Simulation summary

monoclinic VSnSe2Te2 (space group P2/m) | optB88-vdW (remark: not the ground state) | magnetic moment: 0.14 μB per atom
monoclinic LiBi2NbSe6 (space group C2/m) | r2SCANh | calculated band gap: 0.98 eV
C8H6Br4 (space group P-1) | r2SCAN+D3(BJ) | calculated band gap: 3.14 eV
CaAuAs (space group I41md) | RPA@r2SCAN | energy relative to the P-6m2 structure: 41.48 meV/atom
PbMoO4 (space group I41/amd), on the lattice of BaMoO4 | r2SCAN-L | hole mass (harmonic mean over directions): 0.940 m_e
AgHg2GaTe4 (space group I-4) | PBEsol+D3(BJ) (remark: doubtful: it includes the strain energy of another functional's geometry) | formation energy: -0.11 eV per atom
orthorhombic Rb3NbSe2Te2 (space group Fmm2) | optB88-vdW | calculated smallest direct gap: 1.365 eV
Zr2N2BrI (space group Pmm2) | LDA | electron effective mass: 0.41 electron masses
trigonal SrHfP2O8 (space group P-3) | r²SCAN | median energy of the optical transitions: 11.89 eV
hexagonal AlPO4 (aluminium phosphate) (space group P6422) | HSE06@PBE | calculated band gap: 7.47 eV; vs observed: AlPO4 (phase not stated): optical gap = 8.1 eV
orthorhombic Li8ZrSnO8 (space group Amm2) | RS-DDH | calculated smallest direct gap: 6.254 eV
orthorhombic Ni2Cu7Sn3 (space group Imm2) | MACE-MPA-0 (machine-learned potential) (remark: without LO-TO splitting) | highest zone-center phonon: 203 cm⁻¹
hexagonal MnPdP (space group P-62m), 120° magnetic order | r²SCAN | magnetic moment: 0.00 μB per atom
monoclinic La4Ru4AlGa (space group C2) | HSE | density of states within about 0.2 eV of the Fermi level: 0.308 states/eV per atom
tetragonal LaCoGa5 (space group P4/mmm) | LAK | density of states within about 0.2 eV of the Fermi level: 0.293 states/eV per atom
rhombohedral NaLaZr2O6 (space group R3), -2.25% axial strain in the [1-100] direction | sX-LDA | calculated smallest direct gap: 5.481 eV